First-principles data

crystal, case, method, remark, "segregation energy at the most favourable site relative to the corresponding bulk NiAl site, negative if bound [eV]"
Cl substituting for Al at the Σ3 (111)[1-10] symmetric tilt grain boundary in CsCl-type NiAl, 1.76 solute atoms per nm², PBEsol, not checked against measurements, -0.86